Computed values

formula	space group	system	theory	remark	paramagnet's resistivity at 1500 K by DMFT [μΩ cm]
Co	Fm-3m	double counting: fixed, bands: r2scan, kelvin: 1500	r2SCAN+DMFT at 1500 K with a fixed double counting, paramagnetic, with an assumed rate for phonons	with mostly assumed scattering	42